amorphous Si3N4 with 4.3 NH2 and 4.3 NH per nm², chlorotrimethylsilane adsorbed, 1.16 nm² cell; r²SCAN+rVV10 (remark: one patch of a glass that a learned potential made; the slab has a lower form); Δμ per cell on adsorption (positive for positive end outward): 0.04 e Å; ΔZPE for adsorption: 0.02 eV; harmonic entropy change of adsorption, ΔS$_{ads}$(250 °C, 1 bar): -152 J/(mol K)
Ru(0001) (clean surface), RuO4 adsorbed, 1.01 nm² cell; r²SCAN+rVV10 (remark: a lower, reacted state exists); Δμ per cell on adsorption (positive for positive end outward): -0.18 e Å; work function change upon adsorption: 0.29 eV; ΔZPE for adsorption: -0.03 eV; harmonic entropy change of adsorption, ΔS$_{ads}$(250 °C, 1 bar): -168 J/(mol K)
pristine TiN(100), tricarbonyl(trimethylenemethane)ruthenium adsorbed, 1.16 nm² cell; r²SCAN+rVV10; Δμ per cell on adsorption (positive for positive end outward): -0.36 e Å; work function change upon adsorption: 0.53 eV; ΔZPE for adsorption: 0.00 eV; harmonic entropy change of adsorption, ΔS$_{ads}$(250 °C, 1 bar): -218 J/(mol K)
amorphous SiO2 with 4.1 OH per nm², SiHCl3 adsorbed, 1.45 nm² cell; r²SCAN+rVV10 (remark: one patch of a glass that a learned potential made; the slab has a lower form); Δμ per cell on adsorption (positive for positive end outward): 0.09 e Å; ΔZPE for adsorption: 0.01 eV; harmonic entropy change of adsorption, ΔS$_{ads}$(250 °C, 1 bar): -152 J/(mol K)
hydroxylated m-ZrO$_2$($\bar{1}$11) with 4.5 × 10¹⁴ bridging OH/cm², tetrakis(ethylmethylamido)hafnium adsorbed, 1.33 nm² cell; r²SCAN+rVV10 (remark: includes a rearrangement of the surface); Δμ per cell on adsorption (positive for positive end outward): 0.18 e Å; ΔZPE for adsorption: 0.22 eV; harmonic entropy change of adsorption, ΔS$_{ads}$(250 °C, 1 bar): -324 J/(mol K)
Pt(111) (clean surface), Mo(C6H6)2 adsorbed, 1.07 nm² cell; r²SCAN+rVV10 (remark: crowded by its periodic images; its electronic state is in doubt; the adsorbed molecule has a nearly broken bond); Δμ per cell on adsorption (positive for positive end outward): 1.25 e Å; work function change upon adsorption: -2.12 eV; ΔZPE for adsorption: -0.08 eV; harmonic entropy change of adsorption, ΔS$_{ads}$(250 °C, 1 bar): -220 J/(mol K)
dimerized (100) face of Si$_{0.5}$Ge$_{0.5}$ (2×1 reconstruction, every dimer atom singly Cl-terminated), SiHCl3 adsorbed, 1.22 nm² cell; r²SCAN+rVV10 (remark: one random arrangement of the alloy); Δμ per cell on adsorption (positive for positive end outward): -0.16 e Å; ΔZPE for adsorption: 0.01 eV; harmonic entropy change of adsorption, ΔS$_{ads}$(250 °C, 1 bar): -151 J/(mol K)
amorphous MoO3 with 4.1 OH per nm² (a model of molybdenum's native oxide), carrying the product of O-H* + MoO2Cl2 → O-MoO2Cl* + HCl, H2 adsorbed, 1.46 nm² cell; r²SCAN+rVV10 (remark: one patch of a glass that a learned potential made; the precursor's own reaction is doubtful); Δμ per cell on adsorption (positive for positive end outward): -0.12 e Å; ΔZPE for adsorption: 0.03 eV; harmonic entropy change of adsorption, ΔS$_{ads}$(250 °C, 1 bar): -50 J/(mol K)
amorphous Si2N2O with 1.7 NH2, 3.4 OH and 3.4 NH per nm², tricarbonyl(trimethylenemethane)ruthenium adsorbed, 1.18 nm² cell; r²SCAN+rVV10 (remark: one patch of a glass that a learned potential made; the slab has a lower form); Δμ per cell on adsorption (positive for positive end outward): -0.02 e Å; ΔZPE for adsorption: 0.02 eV; harmonic entropy change of adsorption, ΔS$_{ads}$(250 °C, 1 bar): -177 J/(mol K)
wurtzite CoO(0001) with 5.7 bridging OH per nm² (a model of cobalt's native oxide), butylphosphonic acid adsorbed, 1.40 nm² cell; r²SCAN+rVV10; Δμ per cell on adsorption (positive for positive end outward): 0.09 e Å; ΔZPE for adsorption: 0.01 eV; harmonic entropy change of adsorption, ΔS$_{ads}$(250 °C, 1 bar): -246 J/(mol K)
amorphous WO$_3$ with 4.1 × 10¹⁴ OH/cm² (model of W native oxide), acetylacetone (enol) adsorbed, 1.46 nm² cell; r²SCAN+rVV10 (remark: one patch of a glass that a learned potential made); Δμ per cell on adsorption (positive for positive end outward): 0.56 e Å; ΔZPE for adsorption: 0.09 eV; harmonic entropy change of adsorption, ΔS$_{ads}$(250 °C, 1 bar): -202 J/(mol K)
Cu2O(100) with 5.6 bridging OH per nm² (a model of copper's native oxide), H2 adsorbed on a full inhibitor layer of ethanol (bound by EtOH + OH* → C2H5O* + H2O; 5.6 per nm²), 1.43 nm² cell; r²SCAN+rVV10; Δμ per cell on adsorption (positive for positive end outward): 0.00 e Å; ΔZPE for adsorption: 0.03 eV; harmonic entropy change of adsorption, ΔS$_{ads}$(250 °C, 1 bar): -49 J/(mol K)
bare Mo(110), acetone adsorbed, 1.12 nm² cell; r²SCAN+rVV10 (remark: the adsorbed molecule has a nearly broken bond); Δμ per cell on adsorption (positive for positive end outward): 0.34 e Å; work function change upon adsorption: -0.58 eV; ΔZPE for adsorption: 0.00 eV; harmonic entropy change of adsorption, ΔS$_{ads}$(250 °C, 1 bar): -199 J/(mol K)
Co(0001) (clean surface), butanal adsorbed, 0.84 nm² cell; r²SCAN+rVV10; Δμ per cell on adsorption (positive for positive end outward): 0.42 e Å; work function change upon adsorption: -0.90 eV; ΔZPE for adsorption: 0.02 eV; harmonic entropy change of adsorption, ΔS$_{ads}$(250 °C, 1 bar): -188 J/(mol K)
Ir(111) (clean surface), MoO2Cl2 adsorbed, 1.02 nm² cell; r²SCAN+rVV10 (remark: the adsorbed molecule has a nearly broken bond); Δμ per cell on adsorption (positive for positive end outward): -0.12 e Å; work function change upon adsorption: 0.20 eV; ΔZPE for adsorption: 0.01 eV; harmonic entropy change of adsorption, ΔS$_{ads}$(250 °C, 1 bar): -192 J/(mol K)
AlN(0001) with 0.75 ML NH$_2$ and 0.25 ML NH$_3$ on the surface Al atoms, after the reaction N-H* + MoOCl$_4$ → N-MoOCl$_3$* + HCl, H2 adsorbed, 1.00 nm² cell; r²SCAN+rVV10 (remark: the polar slab has an unscreened field; the precursor's own reaction is doubtful; the reference surface relaxed to a lower form); Δμ per cell on adsorption (positive for positive end outward): 0.00 e Å; ΔZPE for adsorption: 0.05 eV; harmonic entropy change of adsorption, ΔS$_{ads}$(250 °C, 1 bar): -67 J/(mol K)